Simulation summary

Calculations on PbFCl-type CaBrF [P4/nmm] with r²SCAN+SOC yield a valence spin splitting of 0.00 meV, a valence spin splitting coefficient α of 0.00 eV Å, a conduction spin splitting of 0.00 meV and a conduction spin splitting coefficient α of 0.00 eV Å. With r2SCAN, we obtain for AlGa2Zn3 [P63/mmc] a mean Bader charge (Zn) of -0.05 e, a mean Bader charge (Ga) of -0.05 e and a mean Bader charge (Al) of 0.27 e. With r²SCAN+U, we obtain for OsCoYb2O6 [P-1] a resistivity times mean free path along worst axis of 295 ×10⁻¹⁶ Ω m². Calculations on C7H8BrNO2S [P21/c] with r²SCAN+rVV10 yield an electron mass (along b) of 1.7 m_e.